Formula & Space group & Method & Remark & Result \\
\hline
Ba$_{6}$Nb$_{5}$S$_{17}$ & P1 & r²SCAN & - & flatness of the equilibrium shape 1.09; share of the equilibrium shape on its main form of face 19 % \\
Ag$_{2}$HgSnSe$_{2}$S$_{2}$ & C2 & r²SCAN+rVV10 & - & flatness of the equilibrium shape 1.21; share of the equilibrium shape on its main form of face 30 %; mean surface energy of the equilibrium shape 0.412 J/m² \\
SrAlSiN$_{3}$ & P2$_{1}$ & r²SCAN+rVV10 & - & flatness of the equilibrium shape 1.525; share of the equilibrium shape on its main form of face 27 %; mean surface energy of the equilibrium shape 1.93 J/m² \\
Hg2BeTe3 & Cc & r²SCAN+rVV10 & - & flatness of the equilibrium shape 1.1; sphericity of the equilibrium shape 0.90 \\
BaZn$_{3}$ScGaO$_{7}$ & P6$_{3}$mc & r²SCAN & - & flatness of the equilibrium shape 1 \\
Cu$_{2}$ZnSiS$_{4}$ & Pmn2$_{1}$ & r²SCAN+rVV10 & - & flatness of the equilibrium shape 1.346; mean surface energy of the equilibrium shape 0.59 J/m²; formation energy of a 5 nm particle -0.586 eV per atom \\
ordered CdTe$_{0.2}$Se$_{0.8}$ & P3m1 & r²SCAN+rVV10 & - & flatness of the equilibrium shape 1 \\
CuIn$_{3}$Se$_{5}$ & P1 & r²SCAN+rVV10 & - & flatness of the equilibrium shape 1.05; share of the equilibrium shape on its main form of face 20 % \\
Li$_{2}$CdGeSe$_{4}$ & Pmn2$_{1}$ & r²SCAN+rVV10 & - & flatness of the equilibrium shape 1.43; mean surface energy of the equilibrium shape 0.429 J/m²; formation energy of a 5 nm particle -0.782 eV per atom \\
Ag$_{2}$CdSiSe$_{2}$S$_{2}$ & C2 & r²SCAN+rVV10 & - & flatness of the equilibrium shape 1.3; mean surface energy of the equilibrium shape 0.53 J/m² \\
NbTe$_{5}$ & Cmcm & r²SCAN+rVV10 & - & flatness of the equilibrium shape 1.75; share of the equilibrium shape on its main form of face 45 %; mean surface energy of the equilibrium shape 0.24 J/m²; formation energy of a 5 nm particle -0.188 eV per atom; sphericity of the equilibrium shape 0.81 \\
Zn3Al2Se6 & R3 & r²SCAN+rVV10 & with most of the surface rearranged & flatness of the equilibrium shape 1; share of the equilibrium shape on its main form of face 30 % \\
ZnInAsSe & R3m & r²SCAN+rVV10 & - & flatness of the equilibrium shape 1 \\
Ti$_{5}$CoSb$_{2}$ & I4/mcm & r²SCAN & with most of the surface rearranged & flatness of the equilibrium shape 1; mean surface energy of the equilibrium shape 1.39 J/m²; formation energy of a 5 nm particle -0.281 eV per atom \\
CdGa$_{4}$As$_{4}$S & R3m & r²SCAN+rVV10 & - & flatness of the equilibrium shape 1; mean surface energy of the equilibrium shape 0.80 J/m² \\
CdBeSe$_{2}$ & Pna2$_{1}$ & r²SCAN+rVV10 & - & flatness of the equilibrium shape 1.02; mean surface energy of the equilibrium shape 0.578 J/m²; formation energy of a 5 nm particle -0.711 eV per atom \\